We ran DFT-r2SCAN on Li2CdSb in Fm-3m, no. 225 and found that its bulk modulus is 39 GPa.
When Li2PuCl8 in C2/m, no. 12 is calculated with DFT-HSE06, the theoretical band gap E_g is 2.57 eV.
We ran DFT-r2SCAN on BaMg6Ga4 in P-6m2, no. 187 and found that its average Bader volume per Ba atom is 30.0 Å3, its average Bader volume per Mg atom is 8.3 Å3 and its average Bader volume per Ga atom is 41.0 Å3.
When CoSc7I12 in R-3 is calculated with r²SCAN+rVV10, the elastic constant C11 is 46.2 GPa, the elastic constant C12 is 11.8 GPa, the elastic constant C13 is 9.4 GPa, the elastic constant C33 is 54.4 GPa, the elastic constant C44 is 13.4 GPa and the elastic constant C14 is -1.3 GPa.
We ran DFT-r2SCAN on EuInN in P4/nmm and found that its electronic density of states at the Fermi level N(E_F) is 0.78 per eV per atom.
When Sr3Ga8Al3 in Immm, no. 71 is calculated with DFT-r2SCAN, the position of the reflectivity dip is 740 nm and the reflectance at the dip is 60 %.
We ran DFT-r2SCAN on Mg3Zn8Ga in R3m, no. 160 and found that its unscreened plasma energy of the conduction electrons is 5.94 eV, its lowest-energy plasmon is 12.20 eV, its quasi-static Q_LSPR (−ε_1/ε_2) at 633 nm is 1.2, its solar absorptivity of the opaque material is 17 %, its light transmittance τ_v of a 10 nm layer is 11 % and its width of the photon-energy range with hyperbolic dispersion is 0.00 eV.
When ZrRh6Al5 in Cmmm, no. 65 is calculated with DFT-r2SCAN, the absorptive part of the interband relative permittivity at 0.5 eV is 38, the absorptive part of the interband relative permittivity at 0.75 eV is 29, the absorptive part of the interband relative permittivity at 1 eV is 26, the absorptive part of the interband relative permittivity at 1.25 eV is 23, the absorptive part of the interband relative permittivity at 1.5 eV is 18 and the absorptive part of the interband relative permittivity at 2 eV is 16.